DFT results

LaYO₃ (space group P3m1) | SevenNet-l3i5 (machine-learned potential) (remark: without LO-TO splitting) | ω_max(Γ) 475 1/cm
SnGe₄Si (space group P3m1), -2.25% biaxial strain parallel to (112̄0) | GFN1-xTB (tight binding) (remark: without LO-TO splitting) | ω_max(Γ) 364 1/cm